Calculated properties

Task: estimate the DD-RSH-CAM result for Rh on Ga's site in alpha-Ga2O3 (R-3c).
Answer: nearest-neighbour Rh–O distance, charge state +4 1.88 Å, Rh displacement from the ideal lattice site, charge state +4 0.23 Å, nearest-neighbour Rh–O distance, charge state +3 1.87 Å, Rh displacement from the ideal lattice site, charge state +3 0.21 Å, nearest-neighbour Rh–O distance, charge state +2 1.79 Å and Rh displacement from the ideal lattice site, charge state +2 0.15 Å

Q: What does LAK on r2SCAN geometries give for a Zn atom (bonded to 5 O; 3.65 Å from the defect) at interstitial H (charge -1; as H on metal; nearest metals Zn at 1.7 Å, Zn at 1.9 Å, Zn at 2.5 Å, Zn at 2.8 Å and Zn at 3.1 Å) in amorphous oxide with a metal composition of In:Ga:Zn = 2:1:3 (remark: such values missed their lab check; a learned potential made the glass; usually not the lowest form at this charge; includes a lasting rearrangement of the glass)?
A: The electric quadrupole interaction constant C_Q(⁶⁷Zn) is 26.2 MHz.

Task: estimate the optB86b-vdW on r2SCAN geometries result for scandium at the aluminum position (Sc(Al)) in AlTi₂C (P6₃/mmc) (remark: not checked against measurements).
Answer: Sc impurity formation energy, referenced to bulk Sc and bulk Al 1.12 eV

Task: estimate the rev-vdW-DF2 result for an ordered monolayer of the carboxylic acid C12H25NO2 (R-COOH → RCOO* + ½ H2, R = 11-aminoundecyl) on uncoated TiN(100) substrate (surface density 3.2 molecules per nm², 2 in each cell) (remark: this kind of calculation missed its lab check; such changes were mostly too negative).
Answer: work function shift relative to the uncoated surface 0.31 eV

Task: estimate the r2SCAN ΔSCF on HSE06 geometries result for an added S atom (bonded to 2 Al at 2.26 to 2.28 Å, 1 Ga at 2.47 Å and 1 In at 2.87 Å; 0.6 Å into the amorphous Al2O3 from the interface) at an O vacancy with added S (charge 0; 0.6 Å into the amorphous Al2O3 from the interface) in a stack of Al₂O₃ on InGa₃Zn₂O₈ (both amorphous) (remark: atoms' shifts narrowly missed their lab check; one small model of the interface; includes a wider rearrangement of the stack).
Answer: core-level S 2p3/2 binding energy (on a scale that puts the mean O 1s line of the amorphous Al2O3 at 531 eV, calibrated to one measured line of each element) 161.52 eV

Task: estimate the r2SCAN ΔSCF result for a pair made of lanthanum at the hafnium position and carbon at the oxygen position (La(Hf)–C(O)) in monoclinic hafnia (charge +3, on the O site with 3 Hf at 2.04 to 2.14 Å, atom: C with 2 O at 1.30 to 1.33 Å and 2 Hf at 2.38 to 2.65 Å, part of the defect) (remark: such values missed their lab check; less sure, as charge may have moved towards the hole).
Answer: C 1s binding energy minus that of interstitial carbon in charge state +4 -3.12 eV and core-hole screening contribution to the C 1s binding-energy shift with respect to the carbon interstitial with charge +4 -0.57 eV

Task: estimate the r2SCAN molecular dynamics result for the recoil ejection of H from the surface of H/Si(100)-(2×1) (1 H per dimer atom) + HF (0.8 nm⁻²) (T = 0 K, cell area A = 1.18 nm², E_recoil = 3.705 eV, outward and ⊥ surface, H bound to 1 surface Si, height −0.01 Å relative to the topmost atom, single trajectory).
Answer: maximum restoring force on the H atom 2.91 eV/Å, vertical distance risen by H at the point of strongest force 0.62 Å, zenith angle of the direction of travel as the ejected H clears the surface 27 degrees, kinetic energy of H parallel to the surface at the moment of escape 0.05 eV, slab kinetic energy at the moment of H escape 0.03 eV and maximum substrate atom displacement at the moment of H escape 0.08 Å

Q: What does a collision-limit estimate on CCSD(T)//PBE0-D3(BJ) give for the gas-phase reaction Ta(GeH3)Cl4 → TaCl4 + GeH3 (remark: not checked against measurements)?
A: The common logarithm of an upper bound on the high-pressure-limit rate constant in s⁻¹ at 200 °C is -1.9 and the common logarithm of an upper bound on the high-pressure-limit rate constant in s⁻¹ at 300 °C is 1.6.

Q: What does harmonic transition-state theory on optB88-vdW//rev-vdW-DF2 give for the formation of NH₂NH* and H* from N₂H₄* on the Rh(211) slab with EtCp preadsorbed at a surface density of 1.7 nm⁻² (simulation cell of 1.78 nm² in the surface plane) (remark: the same calculation in rev-vdW-DF2 missed its lab check on clean surfaces' barriers; any barrier to entering the layer is left out)?
A: The log10 of the reactive uptake coefficient at 300 °C, excluding site blocking by the layer is 0.0.

Task: estimate the HISS + one-dimensional multiphonon theory with HSE06 coupling result for chromium at the lanthanum position (Cr(La)) in A-type lanthana (spin-polarized, total moment 2 μB at charge state +1 and 3 μB at charge state 0) (remark: from an extrapolated curve; other routes probably dominate; such values missed their lab check badly, and real capture can be far faster).
Answer: direct non-radiative multiphonon capture cross-section for electrons at room temperature, defect initially in charge state +1 3e-16 cm²

Task: estimate the HSE06 ΔSCF result for an N atom (bonded to 1 Si at 1.89 Å and 3 Ga at 1.95 to 1.98 Å; bonded to the added Si; 1.6 Å into the GaN from the interface at the Ga face (0001) of GaN) at a Ga dangling bond (backed by three N) with Si in place of the Ga (charge 0; 0.7 Å into the GaN from the interface at the Ga face (0001) of GaN) in a stack of GaN(0001)–Al₂SiO₅ interface structure (remark: atoms' shifts narrowly missed their lab check; one small model of the interface).
Answer: N 1s BE shift (reference: mean line position inside defect-free GaN) 0.20 eV

Q: What does DFT (r2SCAN) give for an O atom (bonded to 3 In; 3.03 Å from the defect) at an O vacancy holding one H (charge +1; as H on metal; the missing O was bonded to 3 In and 1 Zn; nearest metals In at 2.1 Å, Zn at 2.4 Å, In at 2.6 Å, In at 2.7 Å and In at 3.0 Å) in amorphous indium zinc oxide with an atomic In:Zn ratio of 2:1 (remark: not checked against measurements; a learned potential made the glass; includes a lasting rearrangement of the glass; without the cell's charged background, about 0.2 eV higher per unit of positive charge; with the core hole its sign may differ)?
A: The O 1s BE shift (initial state only) vs. mean O BE of the defect-free film is -0.10 eV and the initial-state contribution to the O 1s binding energy shift, referenced to the same atom with no defect present is 0.63 eV.

Q: What does r2SCAN+rVV10 give for Co solute at the Ir(111)∥BLG coincidence-lattice interface (solute density one per 0.83 nm², 13:16 coincidence cell, 13.9° rotation, graphene strained by -0.5% and -0.5%) (remark: not checked against measurements; an idealized interface, with no sites tried inside the graphene)?
A: The E_seg at the most favorable segregation site, relative to a substitutional site in bulk Ir (negative if bound) is -0.34 eV.

Q: What does HSE06-D3(BJ)//r2SCAN+rVV10 give for the reaction O-InCl2* + H2O → O-InCl(OH)* + HCl (co-reactant's ligand exchange; following O-H* + InCl3 → O-InCl2* + HCl; the grafted In is bonded to one O and one OH of the surface) on hydroxylated bixbyite In₂O₃(111) (3.4 bridging OH nm⁻²) (1.78 nm² slab cell) (remark: r2SCAN+rVV10 missed its lab check on barriers; a higher saddle may lie on the way; the saddle may be that of another motion)?
A: The activation barrier relative to the adsorbed state is 1.68 eV, the apparent activation energy (TS relative to the separated reactants) is 0.67 eV, the reverse barrier height with respect to an intermediate is 0.15 eV and the overall activation energy, largest rise from any state to a later one, with desorption included is 1.99 eV.

Task: estimate the DFT (r2SCAN) result for a Zn atom (bonded to 3 O and 1 H; to 5 O without the defect; 1.73 Å from the defect) at an O vacancy holding one H (charge -1; as H on metal; the missing O was bonded to 1 Ga and 3 Zn; nearest metals Zn at 1.9 Å, Zn at 2.0 Å, Ga at 2.1 Å, Zn at 2.7 Å and Ga at 2.8 Å) in amorphous oxide with a metal composition of In:Ga:Zn = 1:3:6 (remark: such values missed their lab check; a learned potential made the glass; metals trap two of the electrons, and in HSE06 such forms are almost never as stable as charge +1).
Answer: electric quadrupole interaction constant C_Q(⁶⁷Zn) -20.9 MHz and electric field gradient asymmetry parameter 0.38

Q: What does optB88-vdW//rev-vdW-DF2 give for the reaction RuF* → Ru* + F* on Ru/Si-terminated CsCl-type RuSi(110) precovered with 4.1 F per nm² (simulation cell of 0.97 nm² in the surface plane) (remark: the same calculation in rev-vdW-DF2 missed its lab check on clean surfaces' barriers; the surface itself rearranges)?
A: The forward activation barrier from the adsorbed reactant is 0.84 eV, the ETS − E(separately adsorbed products) is 0.75 eV and the change in apparent activation energy relative to the clean surface, both measured from the gas phase is -0.02 eV.

Task: estimate the r2SCAN with semicore states result for an O atom (bonded to 1 In and 2 Ga at 1.86 to 2.33 Å) in amorphous indium gallium oxide with an atomic In:Ga ratio of 1:1 (undefected host, quenched structure no. 6) (remark: such values missed their lab check; a learned potential made the glass).
Answer: C_Q(¹⁷O) 5.11 MHz

Task: estimate the RPBE on r2SCAN geometries result for rhenium at a substitutional site (Re(Zr)) in zirconium (P6₃/mmc) (remark: not checked against measurements).
Answer: Re defect formation energy (reference: elemental bulk Re) 0.89 eV

Q: What does ωB97M-V//r2SCAN+rVV10 give for the ligand transfer F* + SiCl2(CH3)2 → Cl* + SiFCl(CH3)2, which hands Cl to a top Zn atom (originally bonded to 5 F) on ZnF₂(110) surface (lateral cell area of 1.65 nm²) (remark: r2SCAN+rVV10 missed its lab check on barriers; a more strongly bound state lies off this path)?
A: The overall energy barrier, desorption included (largest energy rise from any state to any later state) is 0.83 eV.

Task: estimate the DFT (r2SCAN) result for a near-interface Si dangling bond with three C neighbours in SiO₂ on the polar 4H-SiC surfaces (0.8 Å into the 4H-SiC from interface 1, the Si face, (0001), of 4H-SiC against SiO2, total charge 0, reaction: among the atoms of Si-H + H2S, a step that breaks Si-H and S-H and forms Si-H, Si-S and O-H) (remark: one path at one site in one model; not checked against measurements).
Answer: EFS − EIS 0.98 eV

Q: What does r2SCAN with a full core hole give for an O atom (neighbours Zn at 1.95 Å (which has 5 O), In at 2.02 Å (5 O), In at 2.34 Å (6 O); 1.89 Å from the defect) at an O vacancy (charge +2; the missing O was bonded to 3 In and 1 Ga; nearest metals In at 2.1 Å, In at 2.5 Å, In at 2.5 Å, Ga at 2.8 Å and Ga at 3.7 Å) in amorphous oxide with a metal composition of In:Ga:Zn = 3:2:1 (spectrum broadened by 1 eV, photon energies calibrated using the experimental ZnO peak) (remark: not checked against measurements; a learned potential made the glass)?
A: The O K-edge XANES peak height (absolute cross section, peak 1 of 4) is 0.88 Mb, the X-ray absorption cross-section σ at the 2nd of 4 O K-edge peaks is 0.53 Mb, the O K-edge XANES peak cross-section (peak 3 of 4) is 0.57 Mb and the O K-edge absorption cross section at the 4th of 4 peaks is 0.42 Mb.

Q: What does LAK on r2SCAN geometries give for an O atom (bonded to 3 In; 1.71 Å from the defect) at interstitial H (charge +1; as a hydroxyl; nearest metals Zn at 2.5 Å, Zn at 2.5 Å, In at 2.7 Å, In at 3.0 Å and In at 3.0 Å) in amorphous indium zinc oxide with an atomic In:Zn ratio of 1:1 (remark: such values missed their lab check; a learned potential made the glass)?
A: The C_Q(¹⁷O) is 3.48 MHz.

Q: What does LAK on r2SCAN geometries give for Al-doped ZnTe (F-43m, 2.8×10²⁰ cm⁻³, 1.56% of Zn sites substituted) (neutral dopants in a periodic supercell, lattice constants fixed at the undoped r2SCAN+rVV10 values, without SOC) (remark: not checked against measurements)?
A: The doped-to-undoped band velocity ratio at the Fermi surface, corrected for supercell band folding is 1, the spectral weight of the unfolded band at the Fermi surface is 97 %, the relative Al weight in the band's Fermi-surface states is 3.5 % and the Fermi-surface band character from the original atom on the dopant site, before substitution is 0.8 %.

Task: estimate the transition-state theory with Eckart tunneling on ωB97M-V//ωB97X-D3(BJ) result for the gas-phase protolysis Ta(OH)F4 + H2O → Ta(OH)2F3 + HF (remark: this method missed its lab check on rates).
Answer: log10 of the per-collision reaction probability at 100 °C in the high-pressure limit -6.3, log10 of the per-collision reaction probability at 200 °C in the high-pressure limit -5.9, log10 of the per-collision reaction probability at 300 °C in the high-pressure limit -5.6 and log10 of the per-collision reaction probability at 400 °C in the high-pressure limit -5.3

Task: estimate the rev-vdW-DF2 result for the Al(CH₃)₂* fragmentation step giving Al(CH₃)* + CH₃* on a RuAl(110) slab with an Al/Ru mixed termination (remark: this method puts whole depositions too far uphill).
Answer: ΔE of reaction with adsorbates at infinite separation -0.22 eV

Q: What does DFT (r2SCAN) give for the 36 Zn atoms in amorphous gallium zinc oxide with an atomic Ga:Zn ratio of 1:1 (undefected host, quenched structure no. 3) (remark: not checked against measurements; a learned potential made the glass)?
A: The initial-state Zn 1s core-level shift (CLS) from the mean binding energy of all Zn sites, averaged over the 31 with 4 O nearest neighbours is -0.04 eV and the initial-state Zn 1s core-level shift (CLS) from the mean binding energy of all Zn sites, averaged over the 3 with 5 O nearest neighbours is 0.02 eV.

Task: estimate the HISS result for zirconium at a substitutional site (Zr(C)) in carbon (Fd3̄m) (spin-polarized, total moment 0 μB at charge state 0 and 1 μB at charge state -1).
Answer: ΔQ (0/-1) 4.43 amu^½ Å and max. atomic displacement, 0/-1 0.43 Å

Task: estimate the PBEsol on r2SCAN geometries result for diffusion of interstitial beryllium in tungsten semicarbide (P3̄1m) (remark: not checked against measurements).
Answer: in-plane migration barrier, (001) plane 2.13 eV, migration energy for three-dimensional diffusion 2.72 eV and solution energy at the highest saddle point, relative to bulk Be 3.79 eV

Q: What does DLPNO-CCSD(T)/CBS//B3LYP-D4 plus ωB97M-V/SMD solvation give for the oxidative attack of H₂O₂ on the In–As bond of the In(OH)₂(H₂O)–AsH₂ cluster model of InAs in water (stepwise oxidation mechanism, 3 additional explicit waters, etchant concentration 1 mol/L) (remark: this method missed its lab check; includes the metal's uptake of water; the metal may hold too few waters)?
A: The Gibbs energy of the intermediate relative to the separated reactants (with the bond whole and no new group other than water on the metal after the oxidant has split, 25 °C) is -262.0 kJ/mol and the ΔG(isolated reactants → transition state 2) for cleavage of the In–As bond at 25 °C is -257.2 kJ mol⁻¹.

Task: estimate the harmonic transition-state theory on r2SCAN+rVV10//rev-vdW-DF2 result for the surface reaction AlF₃_ads → AlF₂_ads + F_ads on single-crystal Pt(111) (remark: the same calculation in rev-vdW-DF2 missed its lab check on barriers).
Answer: decadic logarithm of the forward rate coefficient in s⁻¹ at 200 °C -0.4, decadic logarithm of the forward rate coefficient in s⁻¹ at 300 °C 1.9, decadic logarithm of the forward rate coefficient in s⁻¹ at 400 °C 3.5, log10(k_rev/s⁻¹) at 300 °C, per site at unit coverages 11.9 and reactive sticking coefficient at 300 °C (log10) -2.2

Task: estimate the HSE06-D3(BJ)//r2SCAN+rVV10 result for the reaction O-Ta(NtBu)(NMe2)2* + NH3 → O-Ta(NtBu)(NH2)(NMe2)* + HNMe2 (co-reactant's ligand exchange; following O-H* + Ta(NtBu)(NMe2)3 → O-Ta(NtBu)(NMe2)2* + HNMe2; the grafted Ta is bonded to one O of the surface) on hydroxylated α-cristobalite SiO₂(101) (single silanols, 4.9 OH/nm²) (periodic cell with a 1.63 nm² cross section) (remark: not checked against measurements).
Answer: reactant adsorption energy (negative if bound) -0.59 eV, reaction energy from separated reactants to separated products 0.20 eV, ΔE_rxn (separated reactants → separated products, best site found) 0.15 eV, ΔE (separated reactants → adsorbed products, before desorption) -0.33 eV and desorption energy of the gas-phase product 0.53 eV

Q: What does PBEsol on HSE06 geometries give for Ta on Hf's site next to Y on Zr's site in HfZrO4 (Pc) (polar orthorhombic phase, Hf and Zr in alternate (001) planes, charge +1, spin 1/2, about C1 symmetry, nucleus: Zr with 7 O at 1.98 to 2.32 Å, 3.1 Å from the atom with the most spin) (remark: a lower, rearranged state exists)?
A: The quadrupole interaction constant eQV_zz/h for zirconium-91 is 30.2 MHz and the net spin within the atom's Voronoi cell is -0.005 electrons.